DFT results

Compound & Symmetry & Case & Method & Remark & Result \\
\hline
ordered Sn₀.₅Ge₀.₅O₂ & I4̄m2 & pressurized to 10 GPa & PBEsol & - & lowest optical phonon at the zone centre (negative if imaginary) 162.5 cm⁻¹ \\
LaAuZnSb₂ & P3m1 & - & r2SCAN & - & lowest optical phonon at the zone centre (negative if imaginary) 54.56 cm⁻¹ \\
Ag₂WS₄ & I4̄2m & - & BEEF-vdW & doubtful: it relaxed to a cell whose proportions differ from the given one's by over 8% & lowest optical phonon at the zone centre (negative if imaginary) 39.83 cm⁻¹ \\
Ag₂CuRu & P4mm & - & PBEsol & - & lowest optical phonon at the zone centre (negative if imaginary) 85.78 cm⁻¹ \\
CaHOF & R3m & ε_biax = +1.6% in the (0001) plane & r2SCAN & - & lowest optical phonon at the zone centre (negative if imaginary) 234.3 cm⁻¹; mean electronic relative permittivity 2.162; long-wavelength refractive index (mean over directions) 1.470 \\
ordered Mg₀.₅Cd₀.₅O & Pmmn & - & PBEsol & - & lowest optical phonon at the zone centre (negative if imaginary) 94.00 cm⁻¹; mean electronic relative permittivity 4.832; mean lattice thermal conductivity at 300 K 6.549 W/(m K); mean lattice thermal conductivity at 300 K with a single isotope of each element 6.606 W/(m K); long-wavelength refractive index (mean over directions) 2.198 \\
TiAlGe & P6̄2m & - & PET-OMat-S (machine-learned potential) & - & lowest optical phonon at the zone centre (negative if imaginary) 104.3 cm⁻¹ \\
antiperovskite Sr₃PbO & - & ε_biax = +2% in the (110) plane & PET-OMAD-S (machine-learned potential) & - & lowest optical phonon at the zone centre (negative if imaginary) 60.65 cm⁻¹ \\
GeSb2Se4 & R-3m & -2.25% uniaxial strain along [0001] & rVV10 & - & lowest optical phonon at the zone centre (negative if imaginary) -31.52 cm⁻¹ \\
HfTiSi & P6̄2m & - & PBEsol & - & lowest optical phonon at the zone centre (negative if imaginary) 119.8 cm⁻¹; resistivity from phonons at 300 K (in the basal plane) 57.47 μΩ cm; resistivity from phonons at 300 K (along c) 12.81 μΩ cm; electron-phonon coupling constant λ 0.171; electrons' mean free path at 300 K 8.869 nm \\
Ge5SSe2Te2 & R3m & -1% biaxial strain in the (0001) plane & r2SCAN & - & lowest optical phonon at the zone centre (negative if imaginary) 34.82 cm⁻¹ \\
Li₄CaBi₂ & R3̄m & - & PBEsol & - & lowest optical phonon at the zone centre (negative if imaginary) 50.05 cm⁻¹ \\